## Sr2ZnPBi (space group P21/m)
DFT-HSE06 results
calculated direct gap E$_{g}$,dir: 0.849 eV

## Na$_{6}$OSe$_{2}$ (space group P$\bar{3}$m1), lattice fixed to that of Na$_{6}$OTe$_{2}$
DSH results
calculated direct gap E$_{g}$,dir: 3.037 eV